Computed values

Sn-doped a-Ti₀.₆₂(Si,Ge)0.38/Si₀.₅Ge₀.₅ interface (sample 3, dopant on Si site 1 in layer 1, coordination 3 Ti + 2 Ge + 1 Si); r²SCAN (VASP, unrelaxed); segregation energy E_seg from the bulk: -0.411 eV; change in electron barrier height (ΔΦB,n): -0.012 eV
Σ9(114) boundary in copper with sulfur replacing the host atom at the tightly packed site; r²SCAN (our DFT code, on a learned potential's structure, coarse mesh); per-defect segregation energy: -0.0471 eV
carbon incorporated interstitially in an amorphous Ti₀.₅₀(Si,Ge)0.50 film contacting Si₀.₅Ge₀.₅ (site 3 of sample 10, with 2 titanium, 1 germanium and 3 silicon neighbors); r²SCAN (VASP, relaxed); segregation energy E_seg from the bulk: -0.867 eV; change in electron barrier height (ΔΦB,n): 0.0497 eV; dopant-induced volume change ΔV: 1.44 Å³
P_Si at the a-Ti₀.₅₀Si₀.₅₀/Si contact (plane 5, site 3, 4 Si neighbours, wide sample 3); a tunnelling model on HSE06 (VASP, unrelaxed); log10 of the specific contact resistivity in Ω·cm²: -9.46